crystal & system & method & remark & ¹⁷O quadrupole coupling C_Q (eQV_zz/h) [MHz] \\
\hline
non-crystalline InGaZnO4 formed by cooling at 270 kelvin per picosecond & O atom (bonded to 2 In and 1 Ga; 2.99 Å from the defect) at an O vacancy holding one H (charge +1; as H on metal; the missing O was bonded to 2 In and 1 Zn; nearest metals Zn at 1.9 Å, In at 2.1 Å, In at 2.3 Å, Ga at 3.2 Å and Ga at 3.3 Å) & HSE06 on r²SCAN geometries & such values missed their lab check; a learned potential made the glass & 5.47 \\